When Ba3Hf2O7 [I4/mmm] is calculated with DFT-r2SCAN, the average volume per atom is 15.7 Å³/atom.

We ran DFT-PBEsol on substitutional H on the O site (next to 2 Cu) in Sr2CuO3 [Immm] (H doping level: 6.67%) and found that its density of states within about 0.4 eV of the Fermi energy is 0.155 states/eV per atom.

We ran DFT-r2SCAN on a (111)-oriented surface of Ca2RuH6 [Fm-3m] (thickness t = 16.4 Å) and found that its surface energy is 0.60 J m⁻².

We ran DFT-PBEsol on a neutral missing Ge atom (next to 1 Ni, 3 Pt and 6 Ti) in Ti4Pt3NiGe4 [Amm2] (24-atom supercell, elemental reference states) and found that its ΔE_f is 4.23 eV.

We ran DFT-r2SCAN on neutral antisite Al on the Mo sublattice (14-fold site) in TiNb2Mo4Al [R-3m] (calculated in a cell of 32 atoms) and found that its density of states within about 0.4 eV of the Fermi energy is 0.933 states/eV per atom.

When substitutional B on the C site (site 1 of 2) in K3ReC4N4O2 [P-1] (sublattice concentration 1/8) is calculated with HISS (remark: doubtful), the calculated widest band gap in the vicinity of the Fermi level is 2.478 eV.

We ran r²SCAN+D3(BJ) on a (100)-oriented surface of NaLaTiO4 [P4/nmm] (thickness t = 5.6 Å) and found that its ionization energy is 4.64 eV.

When a neutral missing Hf atom in HfTaSe [P4/nmm] (calculated in a cell of 24 atoms) is calculated with DFT-r2SCAN, the density of states within about 0.4 eV of the Fermi energy is 0.539 states/eV per atom.

When the (100) surface of Hg2SnSiAs4 [I-4] (15.0 Å film) is calculated with DFT-HSE06, the calculated bandgap is 0.92 eV.

We ran DFT-HSE06 on a (001)-oriented surface of BaInSb [Pnma] (thickness t = 9.9 Å) (remark: doubtful: it includes the strain energy of another functional's geometry) and found that its surface energy is 0.44 J m⁻².

When a (110)-oriented surface of Ca2LaCu [P4mm] (thickness t = 7.6 Å) is calculated with vdW-DF3-opt1 (remark: doubtful: it includes the strain energy of another functional's geometry), the surface energy is 0.70 J m⁻².

When Ag2SnAsSe4 [P1] is calculated with OFR2, the density of states within about 0.4 eV of the Fermi energy is 0.400 states/eV per atom.

When TiRh5 [Cmmm] is calculated with DFT-PBEsol, the density of states within about 0.4 eV of the Fermi energy is 1.021 states/eV per atom.

We ran DFT-PBEsol on a neutral missing F atom (2-fold site) in AgNi2GaF8 [Cmmm] (24-atom supercell, elemental reference states) and found that its ΔE_f is 3.57 eV.

When ordered Cd0.4Hg0.4Zn0.2Se [I-4m2] is calculated with DFT-PBEsol, the enthalpy of formation is -0.43 eV atom⁻¹.

When Si8CGe7 [Cm] is calculated with HISS, the calculated widest band gap in the vicinity of the Fermi level is 0.422 eV and the calculated E_LUMO − E_HOMO is 0.422 eV.

We ran PBEsol+DMFT on a neutral Pt vacancy (next to 8 Fe and 4 Ni) in Fe3Pt2Ni3 [P4mm] (32-atom cell) and found that its highest long-lived on-site d-electron moment in the paramagnetic (PM) phase is 2.663 μ_B and its instantaneous d-shell moment (maximum over sites) is 2.852 μ_B.

We ran DFT-HSE06 on a neutral missing Zr atom (next to 6 Bi, 1 Hf and 3 Zr) in ordered Hf0.25Zr0.75Bi [Pmmn] (32-atom supercell, elemental reference states) (remark: doubtful: it includes the strain energy of another functional's geometry) and found that its ΔE_f is 2.38 eV.

When a (100)-oriented surface of La2ScTe2S2 [I4/mmm] (thickness t = 9.5 Å) is calculated with DFT (LDA), the density of states within about 0.2 eV of the Fermi energy is 0.635 states/eV per atom.

When ordered Hf0.25Zr0.75Si2 [Cm] is calculated with DFT-PBEsol, the average volume per atom is 16.2 Å³/atom.

We ran DFT-r2SCAN on Sc4As3S [Cmmm] and found that its density of states within about 0.4 eV of the Fermi energy is 0.252 states/eV per atom.

When Pb5SnSe6 [P2/m] is calculated with DFT-HSE06, the mean bond length at the Se site for 6-fold coordination is 3.073 Å.

When substitutional Ga on the Sn site in Sr2SnO4 [P42/ncm] (sublattice concentration 1/4) is calculated with DFT-r2SCAN, the length of lattice vector a is 5.713 Å, the c lattice constant is 12.51 Å, the ⟨d_NN⟩ (dopant site, 6-fold coordination) is 1.986 Å and the volume change per atom is -1.980 %.

When a (001)-oriented surface of HfNi4P2 [P42/mnm] (thickness t = 5.3 Å) is calculated with DFT-r2SCAN, the density of states within about 0.2 eV of the Fermi energy is 0.843 states/eV per atom.